Simulation summary

HSE06 ΔSCF on r²SCAN+rVV10 geometries gives a surface Hf atom (bonded to 5 O and H; 0.9 Å below the adsorbate-free surface's top heavy atom; one of 2 alike) beside reacted GeH4 (split into GeH3 (on O) and H (on Hf)) on clean monoclinic HfO2(001) surface (coverage = 0.95/nm2) (remark: its lab check passed, but had no case like this; the surface is metastable, as it has a lower form; other products may be lower; less sure for a transition metal in a compound) a core-level Hf 4f7/2 binding-energy shift (relative to the substrate's own line) of 0.00 eV.